Computed values

With r²SCAN on HSE06 geometries, we obtain for the O<sub>i</sub>-Zr<sub>Ga</sub> complex in β-Ga<sub>2</sub>O<sub>3</sub> (C2/m) (0 charge state, spin-1/2, at the Ga site with 6 O neighbors at an average distance of 2.00 Å, near-C1 symmetry) (remark: this charge is never the stable one) a total spin population on the Ga atoms of -0.02 electrons, a total spin population on the O atoms of 1.03 electrons and a total spin population on the Zr atoms of -0.01 electrons.